Simulation summary

Crystal; Symmetry; experiment; Theory; Result
InGa₅N₆; R3; -; GGA-PBEsol; "unit-cell edge length a 5.614 Å; lattice parameter c 15.80 Å"
WMo3; P2/m; -; EAM (force field); mean atomic volume 15.8 Å³/atom
ordered Cs₁.₅K₀.₅AgBi; Pm; -; PBE+D3(BJ); enthalpy of formation -0.34 eV atom⁻¹
ferroelectric sodium nitrite; -; formation enthalpy -358.65 kJ/mol, or -0.92929 eV/atom (298 K); r²SCAN; enthalpy of formation -0.96 eV atom⁻¹